- KIn₂PaCl₈ in No. 10: r2SCAN+SOC spin-orbit-induced spin splitting in the valence band 0.00 meV, valence-band spin-splitting coefficient α 0.00 eV Å, SOC-induced conduction-band spin splitting 0.00 meV, conduction band spin splitting parameter α_c 0.00 eV Å
- LaZrTa₃O₁₁ in No. 5: r2SCAN+SOC spin-orbit-induced spin splitting in the valence band 0.00 meV, valence-band spin-splitting coefficient α 0.06 eV Å, SOC-induced conduction-band spin splitting 55 meV
- La₂CoScO₆ in No. 225: r2SCAN+SOC spin-orbit-induced spin splitting in the valence band 0.00 meV, valence-band spin-splitting coefficient α 0.00 eV Å, SOC-induced conduction-band spin splitting 0.00 meV, conduction band spin splitting parameter α_c 0.00 eV Å
- TlPbGaS₃ in No. 63: r2SCAN+SOC spin-orbit-induced spin splitting in the valence band 0.00 meV, valence-band spin-splitting coefficient α 0.00 eV Å, SOC-induced conduction-band spin splitting 0.00 meV, conduction band spin splitting parameter α_c 0.00 eV Å
- MgHgTe₂ in No. 15: r2SCAN+SOC spin-orbit-induced spin splitting in the valence band 0.00 meV, valence-band spin-splitting coefficient α 0.00 eV Å, SOC-induced conduction-band spin splitting 0.00 meV, conduction band spin splitting parameter α_c 0.00 eV Å
- CsRb₂At₃ in No. 164: r2SCAN+SOC spin-orbit-induced spin splitting in the valence band 0.00 meV, valence-band spin-splitting coefficient α 0.00 eV Å, SOC-induced conduction-band spin splitting 0.00 meV, conduction band spin splitting parameter α_c 0.00 eV Å
- C10H8CdClN3S in P-1: r2SCAN+SOC spin-orbit-induced spin splitting in the valence band 0.00 meV, valence-band spin-splitting coefficient α 0.00 eV Å, SOC-induced conduction-band spin splitting 0.00 meV, conduction band spin splitting parameter α_c 0.00 eV Å
- Hf2FePtBi2 in I-42d: r2SCAN+SOC spin-orbit-induced spin splitting in the valence band 0.00 meV, valence-band spin-splitting coefficient α 0.06 eV Å, SOC-induced conduction-band spin splitting 0.00 meV, conduction band spin splitting parameter α_c 0.12 eV Å
- RbIn₂PaBr₈ in No. 10: r2SCAN+SOC spin-orbit-induced spin splitting in the valence band 0.00 meV, valence-band spin-splitting coefficient α 0.00 eV Å, SOC-induced conduction-band spin splitting 0.00 meV, conduction band spin splitting parameter α_c 0.00 eV Å
- CsSrAsSe₄ in No. 11: r2SCAN+SOC spin-orbit-induced spin splitting in the valence band 0.00 meV, valence-band spin-splitting coefficient α 0.00 eV Å, SOC-induced conduction-band spin splitting 0.00 meV, conduction band spin splitting parameter α_c 0.00 eV Å
- Ag₂SnSe₃ in No. 43: r2SCAN+SOC spin-orbit-induced spin splitting in the valence band 10 meV, valence-band spin-splitting coefficient α 0.16 eV Å, SOC-induced conduction-band spin splitting 0.00 meV, conduction band spin splitting parameter α_c 0.14 eV Å
- ScInCl₆ in No. 5: r2SCAN+SOC spin-orbit-induced spin splitting in the valence band 2 meV, SOC-induced conduction-band spin splitting 0.00 meV